DFT results

We ran transition-state theory on r2SCAN+rVV10 on the reaction Si-O + HCl → Si-Cl + H-O of one molecule with one Si-O bond in non-crystalline Si₄O₅N₂ (scissile bond of 1.63 Å chosen to give a low-energy transition structure, attacked Si center bearing 3 O and 1 N, departing O 2-fold coordinated by Si with a bond angle of 131°) (remark: not checked against measurements; a learned potential made the glass; rough, as the saddle's unstable mode wasn't resolved; the attacked bond doesn't fully break; no tunnelling or back reaction) and found that its log10 of the prefactor in s⁻¹ (including the zero-point term, 25 °C) is 11.2, its log10 of the rate constant in s⁻¹ (once the molecule is beside the bond, 400 °C) is 4.5, its log10 of the rate per bond in s⁻¹ (in equilibrium with the gas at 1 bar, 400 °C) is 1.0, its log10 of the prefactor in s⁻¹ (including the zero-point term, 400 °C) is 11.4, its log10 of the rate constant in s⁻¹ (once the molecule is beside the bond, 900 °C) is 7.5 and its log10 of the rate per bond in s⁻¹ (in equilibrium with the gas at 1 bar, 900 °C) is 2.8.